Simulation summary

gas-phase dissociative ionization e⁻ + Rh(C5Me5)(cod) → Rh(cod)⁺ + C5Me5 + 2 e⁻, cod: 1,5-cyclooctadiene by ωB97M-V//ωB97X-D3(BJ) (remark: not checked against measurements) -> thermochemical threshold energy at 0 K 9.91 eV
clean Al(111), surface Al atom (bonded to 9 Al, and to O of the adsorbate; 0.1 Å above the adsorbate-free surface's top heavy atom; one of 3 alike) beside adsorbed atomic O, adsorbed at an areal density of 0.91/nm² by r2SCAN ΔSCF on r2SCAN+rVV10 geometries (remark: its lab check passed, but had no case like this) -> core-level Al 2p3/2 binding energy (from the Fermi level, calibrated to one measured line) 73.13 eV, core-level Al 2p3/2 binding-energy shift (relative to the substrate's own line) 0.48 eV, initial-state part of the Al 2p3/2 shift (relative to the substrate's own line) 0.39 eV, final-state (screening) part of the Al 2p3/2 shift (relative to the substrate's own line) 0.09 eV
Si, defect pair of an oxygen interstitial defect and an indium substitutional, charge 0, Cs symmetry, atom: the defect's O, with 2 Si as neighbours by DFT (r2SCAN) -> bond angle Si-O-Si 155 degrees
glassy InGaZnO4, O atom (bonded to 1 In and 3 Zn; 3.30 Å from the defect) at an O vacancy holding one H (charge +1; as H on metal; the missing O was bonded to 1 In and 3 Zn; nearest metals Zn at 1.9 Å, Zn at 2.0 Å, In at 2.0 Å, Zn at 2.8 Å and Zn at 3.3 Å) by HSE06 on r2SCAN geometries (remark: such values missed their lab check; a learned potential made the glass; includes a lasting rearrangement of the glass; the sign means little, as η is near 1) -> quadrupole coupling C_Q of ¹⁷O -2.56 MHz
CsCl-type NiAl(110) / one sheet of graphene / CsCl-type NiAl(110) junction, listed from the bottom up, matched at 8:18:8 surface cells, strained by up to 1.4%, close-packed rows parallel, taking the sheet's zigzag rows by rev-vdW-DF2 (remark: the same calculation in r2SCAN missed its lab check; an idealized interface; a lower structure may exist) -> work of adhesion (between the graphene and the upper NiAl) 0.35 J/m²
Rh (Fm-3m), Mn solute substituting for Rh at the 60° dislocation with Burgers vector 1/2⟨110⟩, Burgers vector b = 1/2⟨110⟩, ξ = ⟨110⟩, glide on (111), linear defect density of 1 per 8.0 Å by RPBE on PBEsol geometries (remark: the same calculation in r2SCAN missed its lab check in other metals) -> binding energy to the dislocation (positive if they attract) 0.13 eV
clean α-Al2O3(0001), N atom (bonded to 2 H and N) of intact adsorbed N2H4, adsorbed at an areal density of 0.73/nm² by PBEsol ΔSCF on r2SCAN+rVV10 geometries -> core-level N 1s binding energy (from the vacuum level of the adsorbate-free surface, calibrated to one measured line) 405.81 eV
SiClF2 adsorbed on the (110) facet of tetragonal-phase MoSi2 terminated by molybdenum and silicon by rev-vdW-DF2 -> net Bader charge on the adsorbate -0.53 e, work function change on adsorption (one adsorbate per 1.25 nm²) 0.69 eV, highest harmonic wavenumber of the adsorbate 841 cm-1
Ta5Ge3 (I4/mcm), relaxed using the r2SCAN functional by LAK -> product ρλ of resistivity and mean free path (constant mean free path, along a) 33.1 ×10⁻¹⁶ Ω m², product ρλ of resistivity and mean free path (constant mean free path, along c) 23.7 ×10⁻¹⁶ Ω m², product ρλ of resistivity and mean free path (constant mean free path, from the conductivity's mean over directions) 29.3 ×10⁻¹⁶ Ω m²
t-ZrO2, substitutional sulfur on the oxygen site, using elemental reference phases for the atomic chemical potentials by hybrid DFT (HSE06) (remark: an unsure finite-size correction; not checked against measurements) -> formation energy with Fermi level at valence band top (charge +6) -10.32 eV
CoSi (P213), V_Si–C complex, C coordinated by 7 Co by DFT (r2SCAN) -> shortest C-Co distance 2.02 Å, distance of C from the nearest ideal Si site (a vacated one) 0.21 Å
tetragonal P42/nmc ZrO2 with Ti substituting 6.25% of the cations, epitaxially strained to the (111) plane of the polar phase at -1% biaxial strain, in its own lowest-energy orientation, single Zr30Ti2O64 SQS by r2SCAN+rVV10 -> volume per cation site 33.48 Å³, mean in-plane stress (positive if tensile) -1.0 GPa
amorphous HfO2 with 6.7 OH per nm², reaction HfCl4 → HfCl3* + Cl* at a full inhibitor layer of acetic acid (bound by AcOH + OH* → C2H3O2* + H2O; 6.7 per nm²), less one molecule per cell,, 1.19 nm² cell, gas at 10 Pa by transition-state theory on ωB97M-V//r2SCAN+rVV10 (remark: not checked against measurements; one patch of a glass that a learned potential made; the product can fall back, so it assumes a further step that takes 1 s; with estimated vibrations) -> log10 of the net rate per site in s⁻¹, ignoring competing reactions (150 °C) -13.0, log10 of the net rate per site in s⁻¹, ignoring competing reactions (250 °C) -10.4, log10 of the net rate per site in s⁻¹, ignoring competing reactions (350 °C) -8.7
dried non-crystalline SiO2 with strained, surface-exposed Si and free OH at an areal density of 1.4 nm⁻², C atom (bonded to H and 2 C; one of 5 alike) of intact adsorbed PhSH, adsorbed at an areal density of 0.69/nm² by r2SCAN on r2SCAN+rVV10 geometries (remark: one small patch, and a learned potential made the glass; the surface is metastable, as it has a lower form) -> Bader charge of C (ground state) 0.00 e, Bader charge of C (with the core hole, counting its charge) -1.22 e, adsorbate's gain of Bader electrons with the core hole (which overstates the charge transfer) 0.09, range of the initial-state C 1s shifts over the like atoms (highest less lowest) 0.33 eV
the gas-phase dissociative electron attachment e⁻ + Ba(OH)2 → Ba(OH) + OH⁻ by CCSD(T)//ωB97X-D3(BJ) (remark: not checked against measurements) -> thermochemical threshold energy at 0 K 2.73 eV
gaseous GeMe3(NMe2), name: (dimethylamino)trimethylgermane by binary-encounter-Bethe (BEB) theory on Hartree-Fock orbitals with an ωB97M-V threshold (remark: not checked against measurements) -> peak total electron-impact ionization cross section 20.0 Å², electron energy at the peak of the ionization cross section 72 eV
phosphosilicate glass with one P to eight Si (modelled as Si32P4O74), one Ne atom, at one cell's bottleneck, in a ring of 10 Si, 1 P and 11 O atoms, centred 2.21 Å from the nearest atom of the undisturbed glass, closest contact Ne to O 2.41 Å by r2SCAN on r2SCAN+rVV10 geometries (remark: not checked against measurements; the glass is a bond-switching model) -> barrier to permeation (highest point of the easiest path through the glass, relative to the free gas) 0.38 eV, barrier to diffusion (highest point of the easiest path through the glass, relative to the lowest site) 0.44 eV
interstitial H near the interface of amorphous Al2O3 on bixbyite In2O3(001), 7.3 Å into the bixbyite In2O3 from interface 1, bonded to 1 O at charge +1, bonded to 2 In at charge -1 by TASK (remark: one site in one model; a metastable level in HSE06; the same calculation in HSE06 missed its lab check) -> transition level above valence band of bixbyite In2O3 (0/-1) 1.64 eV
reaction Ti(N(CH3)2)(NH3)(Cp)* → Ti(HN(CH3)2)(NH2)(Cp)* on N/Ti-terminated TiN(100) by RPBE//rev-vdW-DF2 (remark: this method puts whole depositions too far uphill) -> reaction energy (each species adsorbed separately) -0.27 eV
clean Mo(110), surface Mo atom (bonded to H and 10 Mo, and to 2 B of the adsorbate; level with the adsorbate-free surface's top heavy atom) beside reacted B2H6 (split into B2H5 (on Mo) and H (on Mo)), adsorbed at an areal density of 0.89/nm² by r2SCAN on r2SCAN+rVV10 geometries (remark: other products may be lower) -> Bader charge of Mo (ground state) 0.34 e, Bader charge of Mo (with the core hole, counting its charge) -0.15 e
1T-NiTe2 (P-3m1), r2SCAN structure by DFT-PBEsol (remark: without dispersion, so weakly bound layers or chains may lie too far apart) -> mean Fermi velocity 6.67 ×10⁵ m/s
the reaction cyclo[CH2CH2CH2CH2CH]* → cyclo[CH2CH2CH2CHCH]* + H* on Ni/Si-terminated NiSi(010) (axes b < a < c) by rev-vdW-DF2 -> C-H distance in the transition state (breaking bond) 1.95 Å, magnitude of the transition state's imaginary frequency (rigid slab) 234 cm-1, net Bader charge on the adsorbate in the transition state -0.68 e, zero-point correction to the forward barrier -0.16 eV
silicon-doped HfO2, antipolar orthorhombic phase (Pbca), dopant concentration 6.25% of cation sites, epitaxially strained to the (001) plane of the polar phase at 0% biaxial strain, in its own lowest-energy orientation, single Hf30Si2O64 SQS by DFT-PBEsol (remark: not checked against measurements) -> shortest edge of the pseudocubic cell 4.988 Å, middle edge of the pseudocubic cell 5.006 Å, longest edge of the pseudocubic cell 5.265 Å
ScNiAl2 (Cmcm), after r2SCAN structural relaxation, unit cell with a < c < b by DFT-PBEsol -> product ρλ of resistivity and mean free path (constant mean free path, along a) 11.7 ×10⁻¹⁶ Ω m², product ρλ of resistivity and mean free path (constant mean free path, along b) 16.2 ×10⁻¹⁶ Ω m², product ρλ of resistivity and mean free path (constant mean free path, along c) 24.2 ×10⁻¹⁶ Ω m², product ρλ of resistivity and mean free path (constant mean free path, from the conductivity's mean over directions) 15.9 ×10⁻¹⁶ Ω m²